DFT results

According to r²SCAN+rVV10, Li₂HfBr₆ [No. 162] has an ionisation energy of the monolayer of 7.61 eV, a depth of the monolayer conduction band minimum below the vacuum level of 3.84 eV, an out-of-plane distance between a layer's outermost nuclei of 3.02 Å, a single-layer strain on separation from the parent crystal of 0.3 %, a centre-to-centre layer separation in the crystal of 6.25 Å and a shortest interlayer contact of 3.87 Å.
At the r²SCAN with HSE06 band edges level, an interstitial hydrogen atom in Na₃AgO₂ [No. 72] shows a number of unpaired electrons in the +1 charge state of 0.00, a number of unpaired electrons in the 0 charge state of 1 and a number of unpaired electrons in the -1 charge state of 0.00.